Simulation summary

compound, symmetry, system, functional, ionization energy [eV]
calcite-type AlBO3, -, "(10-14) surface, terminated by O over AlBO, from the bulk band edges", HSE06, 9.20
wolframite-type O4ScTa, -, "(001) surface, terminated by O over O and ScTa, from the bulk band edges", HSE06, 8.23
Ca4GeSe5, I4, "(110) surface, terminated by a half layer of GeSe over CaSe, from the bulk band edges", HSE06, 5.44
Ge4O9Sn, C2, "(100) surface, terminated by O over Ge (out of GeO), O (out of GeO) and O, from the bulk band edges", HSE06, 8.14